Formula & Space group & Case & Theory & Energy in BEEF-vdW above the mixture of its competing phases [meV per atom] \\
\hline
Heusler HoCu₂In & - & compare: mixture & BEEF-vdW against the same mixture & 2 \\
Al2 Si2 Y1 & P3̄m1, No. 164 & compare: mixture & BEEF-vdW against the same mixture & 16 \\
HfTiRu2 & P4/mmm & compare: mixture & BEEF-vdW against the same mixture & 26 \\